Calculated properties

We ran PBEsol ΔSCF on r²SCAN+rVV10 geometries on a surface O atom (bonded to 2 Ti, and to Zr of the adsorbate; level with the adsorbate-free surface's top heavy atom; one of 2 alike) beside intact adsorbed ZrCl4 on clean anatase-TiO2(101) slab (coverage = 0.86/nm2) (remark: its lab check passed, but had no case like this) and found that its O 1s binding energy (referenced to the vacuum level of the adsorbate-free surface, calibrated to one measured line) is 535.83 eV and its EB(O 1s) − EB(substrate O 1s) is 0.16 eV.